Computed values

With GGA-PBEsol, we obtain for an isolated Pt adatom at a close-packed step edge of Al(100) an energy at the step's foot relative to the terrace of -2.111 eV.